Compound, Symmetry, System, Theory, Calculated band-gap energy [eV], experiment
rhombohedral LaRhO₃, "R3̄c, rhombohedral", in the LaCoO₃ lattice, r²SCAN, 0.8, unstrained LaRhO3 (Pnma): band gap = 1.35 eV
SnGeF8, -, "sheet, on the lattice of TiSnF8", HSEsol, 6.1, -